TaNbMoP₃ (space group R3, #146) was studied in r²SCAN+SOC, where its ΔH_f equals -0.9 eV/atom.

BaEuIr₂Ge₆ (space group Amm2, #38) was studied in HSE06, where its ΔH_f equals -0.6 eV/atom.

YAgTe₂ (space group P2₁2₁2₁, #19) was studied in r²SCAN+D3(BJ), where its ΔH_f equals -1.1 eV/atom.

CaAl₂S₄ (space group I422, #97) was studied in PET-MAD-S 1.6 (machine-learned potential), where its ΔH_f equals -1.6 eV/atom.